orthorhombic perovskite NbKO3, neutral O vacancy (5-fold site), 30 atoms per supercell by PBEsol (remark: doubtful: it relaxed to a cell whose proportions differ from the given one's by over 8%) => computed widest DOS gap near the Fermi level E_F 1.673 eV, computed occupied-unoccupied gap 0.000 eV
WTeO6 (R-3, no. 148), (0001) biaxial strain ε_∥ = +1%, ordered-cell indexing by HSE06@PBE => computed widest DOS gap near the Fermi level E_F 3.006 eV, computed occupied-unoccupied gap 3.006 eV
Al4BAs5 (Cm), neutral As vacancy (site 3 of 5), 30-atom cell by HSE06 => computed widest DOS gap near the Fermi level E_F 0.445 eV, computed occupied-unoccupied gap 0.000 eV
pyrite-type MgTe2 by HSE06@PBE => computed widest DOS gap near the Fermi level E_F 1.764 eV, computed occupied-unoccupied gap 1.764 eV
ordered Mg0.75Hg0.25O (Cmmm, no. 65), neutral antisite Hg on the Mg sublattice (site 1 of 2), 32 atoms per supercell by PBE (remark: doubtful) => computed widest DOS gap near the Fermi level E_F 0.463 eV, computed occupied-unoccupied gap 0.463 eV
Al3P2As (C222, no. 21), Ti at the Al position (next to 1 As and 3 P), 1 in every 12 substituted by LDA => computed widest DOS gap near the Fermi level E_F 1.098 eV, computed occupied-unoccupied gap 0.000 eV
Sn2GeSi3N8 (Pm, no. 6), neutral antisite Si on the Sn sublattice (site 2 of 2), 28 atoms per supercell by PBEsol => computed widest DOS gap near the Fermi level E_F 2.151 eV, computed occupied-unoccupied gap 2.151 eV
Al3GaMg2O8 (R-3m, no. 166) by r²SCAN => computed widest DOS gap near the Fermi level E_F 5.338 eV, computed occupied-unoccupied gap 5.338 eV